First-principles data

[AM05] Fe2AsBr in R-3m: DOS within ~0.2 eV of E_F = 1.420 states/eV per atom, average band velocity magnitude at E_F = 1.713 10⁵ m/s, spin polarization around the Fermi energy = -61.11 %, largest single-site spin moment (m_max) = 1.986 μB
[PET-OMat-S (machine-learned potential)] ZrPtSi2 in Pmma: ΔE_f = -0.69 eV per atom